Calculated properties

According to ωB97X-D3(BJ), gaseous TaI⁻ (quartet, anion of: tantalum monoiodide) has a R_Ta–I of 2.757 Å.
According to PBE0-D3(BJ), gaseous TaI2 (remark: a ground state's spin is unsure) has a Ta-I bond length (central atom to ligand) of 2.628 Å, an IAO atomic charge at the Ta centre of 0.56 e and an atoms-in-molecules (AIM) charge of the central Ta atom of 1.06 e.
According to ωB97X-D3(BJ), an intermediate of the gas-phase ligand exchange TaI5 + AlH(CH3)2 → TaHI4 + Al(CH3)2I (singlet, with both the old and the new bonds) has a Ta-I bond length (bond that breaks during the reaction) of 2.86 Å, a Mayer bond order of the reaction's scissile Ta–I bond of 0.70, an Al-H bond length (bond that breaks during the reaction) of 1.72 Å, a Mayer bond order of the reaction's scissile Al–H bond of 0.33, a tantalum–hydrogen distance for the bond that the reaction forms of 1.86 Å and a Mayer bond order of the Ta–H bond formed in the reaction of 0.54.
According to ωB97X-D3(BJ), the gas-phase ligand-exchange reaction TaBr5 + AlI3 → TaBr4I + AlBrI2 has a Ta-I distance (new bond, first product) of 2.61 Å, a Mayer bond order of the new Ta-I bond in the first product of 1.29, a Hirshfeld charge q(Ta) in the first product of 0.45 e, a distance between the newly bonded Al and Br atoms in the second product of 2.23 Å, a Mayer bond order of the new Al-Br bond in the second product of 1.26 and a Hirshfeld charge on Al in the second product of 0.38 e.
According to ωB97X-D3(BJ), the reactant complex of the gas-phase insertion TaI5 + SiH2 → Ta(SiH2I)I4 (singlet) has a Ta-I bond length (bond that breaks during the reaction) of 2.81 Å, a Mayer bond order of the reaction's scissile Ta–I bond of 0.70, a tantalum–silicon distance for the bond that the reaction forms of 3.23 Å, a Mayer bond order of the Ta–Si bond formed in the reaction of 0.27, a silicon–iodine distance for the bond that the reaction forms of 2.60 Å and a Mayer bond order of the Si–I bond formed in the reaction of 0.78.
According to ωB97X-D3(BJ), the formation of Ta(SiH2I)I4 from TaI5 and SiH2 via gas-phase insertion (remark: the bond is only partly broken in the product) has an internuclear distance R(Ta-I) of the ruptured bond in the reaction product of 2.98 Å, a MBO of the broken Ta–I bond in the product of 0.51, a r(Ta–Si) for the bond formed in the product of 2.56 Å, a BO_Mayer(Ta–Si) of the new bond in the product of 0.88, a r(Si–I) for the bond formed in the product of 2.47 Å and a BO_Mayer(Si–I) of the new bond in the product of 0.93.
At the ωB97X-D3(BJ) level, the gas-phase ligand exchange TaI5 + AlCl3 → TaClI4 + AlCl2I shows a bond length r(Ta–I) (reactant 1, reacting bond) of 2.61 Å, a Ta–I Mayer bond order in the first reactant (reacting bond) of 1.26, a Ta Hirshfeld charge (first reactant) of 0.34 e, a length of the reacting Al–Cl bond in the second reactant of 2.07 Å, a second-reactant Mayer bond order for the Al–Cl bond that undergoes reaction of 1.27 and a charge on the aluminum centre in the second reactant by Hirshfeld partitioning of 0.54 e.
At the ωB97X-D3(BJ) level, the gas-phase reaction TaF5 + HI → TaF4I + HF shows a Ta-I distance (new bond, first product) of 2.60 Å, a Mayer bond order of the new Ta-I bond in the first product of 1.23, a Hirshfeld charge q(Ta) in the first product of 0.86 e, a distance between the newly bonded H and F atoms in the second product of 0.93 Å and a Mayer bond order of the new H-F bond in the second product of 0.97.
At the ωB97X-D3(BJ) level, the gas-phase ligand-exchange reaction TaI5 + Zn(C2H5)2 → Ta(C2H5)I4 + Zn(C2H5)I shows a bond length r(Ta–I) (reactant 1, reacting bond) of 2.61 Å, a Ta–I Mayer bond order in the first reactant (reacting bond) of 1.26, a Ta Hirshfeld charge (first reactant) of 0.34 e, a length of the reacting Zn–C bond in the second reactant of 1.96 Å, a second-reactant Mayer bond order for the Zn–C bond that undergoes reaction of 0.97 and a charge on the zinc centre in the second reactant by Hirshfeld partitioning of 0.48 e.
At the ωB97X-D3(BJ) level, the gas-phase ligand exchange TaI5 + Si2H6 → TaHI4 + SiH3SiH2I shows a bond length r(Ta–I) (reactant 1, reacting bond) of 2.61 Å, a Ta–I Mayer bond order in the first reactant (reacting bond) of 1.26, a Ta Hirshfeld charge (first reactant) of 0.34 e, a length of the reacting Si–H bond in the second reactant of 1.49 Å, a second-reactant Mayer bond order for the Si–H bond that undergoes reaction of 0.95 and a Hirshfeld atomic charge of Si at the reaction center in reactant 2 of 0.2 e.
According to ωB97X-D3(BJ), the reactant complex of the gas-phase ligand exchange TaI5 + AlH3 → TaHI4 + AlH2I (singlet) has a Ta-I bond length (bond that breaks during the reaction) of 2.75 Å, a Mayer bond order of the reaction's scissile Ta–I bond of 0.90, an Al-H bond length (bond that breaks during the reaction) of 1.60 Å, a Mayer bond order of the reaction's scissile Al–H bond of 0.93, a tantalum–hydrogen distance for the bond that the reaction forms of 3.87 Å and a Mayer bond order of the Ta–H bond formed in the reaction of 0.00.
According to ωB97X-D3(BJ), the formation of Ta(SiF2I)I4 from TaI5 and SiF2 via gas-phase insertion (remark: the bond is only partly broken in the product) has an internuclear distance R(Ta-I) of the ruptured bond in the reaction product of 3.06 Å, a MBO of the broken Ta–I bond in the product of 0.48, a r(Ta–Si) for the bond formed in the product of 2.54 Å, a BO_Mayer(Ta–Si) of the new bond in the product of 0.94, a r(Si–I) for the bond formed in the product of 2.48 Å and a BO_Mayer(Si–I) of the new bond in the product of 0.92.